Computed values

Compound	Space group	Method	Magnetic moment per atom [μ_B/atom]
AgCeGe	P6_3mc	DFT-r2SCAN	0.0
CuLi6B4O10	P1	DFT-r2SCAN	0.0
Pd2OF3	Pm	DFT-r2SCAN	0.0
AuCeAsO	P4/nmm	DFT-r2SCAN	0.0